With DFT (PBEsol), we obtain for a neutral Ti vacancy in rock-salt TiN (Fm-3m) (32-atom cell, Ti-rich) (remark: doubtful) an E_form of 3.9 eV.
With DFT (PBEsol), we obtain for the neutral In_{Cd} defect in defect chalcopyrite In2CdSe4 (I-4) (35-atom cell, μ_i = μ_i(pure element)) an E_form of 0.7 eV.
With PET-OMAD-S (machine-learned potential), we obtain for the neutral V_{Se} defect (site 4 of 7) in monoclinic Mo2W2SSe7 (Pm) (24-atom cell, μ_i = μ_i(pure element)) (remark: doubtful: it includes the strain energy of another functional's geometry) an E_form of 3.1 eV.
Calculations on the neutral V_{Si} defect (4-fold site) in monoclinic SiC (C2/m) (silicon-rich, 48 atoms/cell) with MACE-MPA-0 (machine-learned potential) yield an E_form of 1.3 eV.
With PET-MAD-S 1.6 (machine-learned potential), we obtain for the neutral P_{Tl} defect in rhombohedral AuTlP2 (R3m) (28-atom cell, μ_i = μ_i(pure element)) an E_form of -1.6 eV.
Calculations on the neutral V_{Sn} defect in cubic SnCd2O4 (Fd-3m) (28-atom cell, μ_i = μ_i(pure element)) with DFT (PBE) (remark: doubtful: it includes the strain energy of another functional's geometry) yield an E_form of 9.1 eV.
With DFT (PBEsol), we obtain for the neutral V_{Ge} defect (next to 4 Si) in monoclinic ordered Ge0.4Si0.6 (Cm) (silicon-rich, 30 atoms/cell) an E_form of 3.6 eV.
With MACE-MPA-0+D3(BJ) (machine-learned potential), we obtain for the neutral V_{Si} defect (site 1 of 2) in tetragonal ZrHfSi2O8 (I-4m2) (36-atom cell, μ_i = μ_i(pure element)) an E_form of 14.7 eV.
Calculations on a neutral Ca vacancy in CaZrPt6 (P4/mmm) (32-atom cell, from the pure elements) with DFT (PBE) yield an E_form of 3.6 eV.
With MACE-MPA-0 (machine-learned potential), we obtain for the neutral V_{O} defect (3-fold site) in baddeleyite-type HfO2 (hafnium-rich, 24 atoms/cell) an E_form of 0.6 eV.
With DFT (PBE), we obtain for the neutral V_{Co} defect in orthorhombic CoFeB2 (Pmn2_1) (32-atom cell, μ_i = μ_i(pure element)) an E_form of 1.7 eV.
Calculations on the neutral V_{Bi} defect in rhombohedral FeBiO3 (R3c) (30-atom cell, μ_i = μ_i(pure element)) with optB88-vdW (remark: doubtful: it includes the strain energy of another functional's geometry) yield an E_form of 3.7 eV.
With PET-OMat-S (machine-learned potential), we obtain for the neutral P_{i} defect in tetragonal ordered Ga0.5Al0.5P (P-4m2) (32-atom cell, μ_i = μ_i(pure element)) an E_form of 3.1 eV.
With DFT-LDA, we obtain for a neutral Si vacancy in Co2ZrSi2 (I4/mmm) (25-atom cell, from the pure elements) (remark: doubtful: it includes the strain energy of another functional's geometry) an E_form of 4.1 eV.
Calculations on the neutral V_{Na} defect in tetragonal ordered Na0.5K0.5Cl (P4/mmm) (32-atom cell, μ_i = μ_i(pure element)) with r2SCAN meta-GGA yield an E_form of 5.1 eV.
With TPSS, we obtain for the neutral Mo_{Al} defect (next to 8 Al, 1 Mo and 3 Ti) in monoclinic Al6MoTi (C2/m) (24-atom cell, μ_i = μ_i(pure element)) (remark: doubtful: it includes the strain energy of another functional's geometry) an E_form of 1.4 eV.
With SCAN, we obtain for a neutral O vacancy (next to 3 Ga) in AlGaMgO4 (R3m) (28-atom cell, from the pure elements) (remark: doubtful: it includes the strain energy of another functional's geometry) an E_form of 3.9 eV.
With optB88-vdW, we obtain for the neutral H_{i} defect in trigonal ordered Cd0.5Zn0.5Te (P3m1) (36-atom cell, μ_i = μ_i(pure element)) (remark: doubtful: it includes the strain energy of another functional's geometry) an E_form of 2.1 eV.
Calculations on the neutral V_{Co} defect (site 1 of 2) in orthorhombic NiCo3Si8 (Pmmm) (24-atom cell, μ_i = μ_i(pure element)) with DFT (PBEsol) yield an E_form of 2.7 eV.
Calculations on the neutral V_{C} defect in rhombohedral Ti2CN (R-3m) (28-atom cell, μ_i = μ_i(pure element)) with PET-OMAD-S (machine-learned potential) yield an E_form of 1.2 eV.
With r²SCAN+D3(BJ)+SOC, we obtain for the neutral v_{C} defect (next to 4 Ta and 2 V) in tetragonal TaVC2 (P4/mmm) (32-atom cell, μ_i = μ_i(pure element)) an E_form of 0.8 eV.
With SCAN, we obtain for the neutral V_{K} defect (11-fold site) in hexagonal K3P (P6_3/mmc) (potassium-rich, 24 atoms/cell) (remark: doubtful: it includes the strain energy of another functional's geometry) an E_form of 0.8 eV.
With DFT-LDA, we obtain for a neutral As interstitial in Al2PAs (P3m1) (36-atom cell, from the pure elements) (remark: doubtful: it includes the strain energy of another functional's geometry) an E_form of 2.8 eV.
With rSCAN, we obtain for a neutral C-on-Si antisite (next to 1 C) in Si2CGe (R3m) (28-atom cell, from the pure elements) (remark: doubtful: it includes the strain energy of another functional's geometry) an E_form of 0.1 eV.